Simulation summary

| formula | space group | system | theory | result |
|---|---|---|---|---|
| tetragonal TiAl2PbO6 | #123 | in the unit cell of PbAl2HfO6 | r2SCAN | mean distance to the nearest neighbour 1.975 Å; mean distance from the Ti site to its 12 nearest neighbours 2.484 Å |
| w-BN | #186 | uniaxially strained by -2.4% along [11-20], zero transverse strain | PBE | mean distance to the nearest neighbour 1.545 Å; shortest distance from N to its first shell of neighbours 1.545 Å; longest distance from N to its first shell of neighbours 1.581 Å |
| rhombohedral Sn2Pb2S3Se | #160 | [0001], [1-100] shear strain component = +3.6% | PBE | mean distance to the nearest neighbour 2.861 Å; shortest distance from Se to its first shell of neighbours 2.892 Å; longest distance from Se to its first shell of neighbours 3.289 Å |
| tetragonal ReAuO4 | #88 | in the unit cell of AgReO4 | PBEsol | mean distance to the nearest neighbour 1.877 Å; mean distance from the Au site to its 8 nearest neighbours 2.512 Å |
| monoclinic MnCd2Te3 | #8 | uniaxially strained by +3% along [010], zero transverse strain | PBEsol | mean distance to the nearest neighbour 2.752 Å; shortest distance from Cd to its first shell of neighbours 2.804 Å; longest distance from Cd to its first shell of neighbours 2.829 Å |
| monoclinic ordered PtGe0.25Si0.75 | #6 | uniaxially strained by +1% along [010], zero transverse strain | PBE | mean distance to the nearest neighbour 2.447 Å; shortest distance from Pt to its first shell of neighbours 2.417 Å; longest distance from Pt to its first shell of neighbours 3.050 Å |
| HfSSe | - | sheet | r2SCAN | mean distance to the nearest neighbour 2.578 Å; height between the outermost atoms 3.163 Å; lattice constant a 3.703 Å; lattice constant b 6.405 Å; mean distance from the Hf site to its 6 nearest neighbours 2.605 Å |
| TlYGe2N4 | I-4 | on the lattice of TlBiGe2N4 | PBEsol | mean distance to the nearest neighbour 2.045 Å; mean distance from the Y site to its 4 nearest neighbours 2.418 Å |
| cubic Zn3Zr | #221 | in the unit cell of ZrHg3 | PBEsol | mean distance to the nearest neighbour 3.090 Å; mean distance from the Zn site to its 12 nearest neighbours 3.090 Å |
| orthorhombic PbTlI3 | #63 | [001], [100] shear strain component = +1.5% | PBE | mean distance to the nearest neighbour 3.309 Å; shortest distance from I to its first shell of neighbours 3.257 Å; longest distance from I to its first shell of neighbours 3.491 Å |
| trigonal Al5InAs6 | #156 | [1-100], [11-20] shear strain component = +1.2% | PBEsol | mean distance to the nearest neighbour 2.467 Å; shortest distance from In to its first shell of neighbours 2.561 Å; longest distance from In to its first shell of neighbours 2.626 Å |
| CuGaO2 | P3m1 | +1% biaxial strain in the (0001) plane, other dimensions held | PBE+D3(BJ) | mean distance to the nearest neighbour 1.934 Å; shortest distance from Cu to its first shell of neighbours 1.874 Å; longest distance from Cu to its first shell of neighbours 2.111 Å |